{"compound": "lanthanum copper tin sulfide La3CuSnS7", "space_group": "P63, no. 173", "method": "r²SCAN", "r.m.s. amplitude of thermal vibration of S along the c-axis at T = 298 K [angstrom]": 0.105, "rms vibrational amplitude of sulfur in a direction perpendicular to c at 298 K [angstrom]": 0.094}